Simulation summary

tetragonal FeZn (P4/mmm, No. 123)
functional: r²SCAN
largest atomic moment: 2.73 μB
magnetisation: 1.17 T
size of the spin polarisation at Fermi level: 38 %
lead of parallel spins over the best other order: 49 meV per magnetic atom

orthorhombic CaBiFeO₄ (Pca2₁, No. 29)
functional: r2SCAN+U
largest atomic moment: 3.87 μB
magnetisation: 0.00 T
lead of parallel spins over the best other order: -169 meV per magnetic atom

Fe2AgGe (I4/mmm)
functional: r²SCAN
largest atomic moment: 2.80 μB
magnetisation: 0.00 T
size of the spin polarisation at Fermi level: 0.00 %
lead of parallel spins over the best other order: -5 meV per magnetic atom

Ti8Ta18Mn (Im-3m)
functional: r²SCAN
largest atomic moment: 3.74 μB
magnetisation: 0.00 T
size of the spin polarisation at Fermi level: 0.00 %
lead of parallel spins over the best other order: -124 meV per magnetic atom